DFT results

crystal, case, method, remark, stable charge with the Fermi level at the VBM of 4H-SiC [e], stable charge with the Fermi level at the CBM of 4H-SiC [e]
a Si dangling bond (backed by three C) with N in place of the Si near the interface of Al2O3 on 4H-SiC(0001), "0.9 Å into the 4H-SiC from interface 1, the Si face, (0001), of 4H-SiC against Al2O3", HISS, one site in one model; shallow levels aren't counted, 1, -2
near-interface Si_C in SiO₂/4H-SiC (polar faces), "distance 5.8 Å into the 4H-SiC layer from interface 2, 4H-SiC C-face (0001̄) / SiO₂, site with 4 bonds to Si", TASK, one site in one model; shallow levels aren't counted, 1, 0.00